Computed values

Compound  Case  Method  Remark  Solute segregation energy, referenced to a substitutional site in bulk NiSi (negative values favour segregation) [eV]
Cl substituting for Ni at the (111) twin boundary in MnP-type NiSi  substituting on the most compressed Ni site, one solute atom per 1.14 nm²  r²SCAN  not checked against measurements  -0.46